{"compound": "(010)-oriented monoclinic As3B2In2P surface", "space_group": "Cm", "system": "3.7 Å film", "method": "r2SCAN+D3(BJ)-ATM", "EA [eV]": 4.00}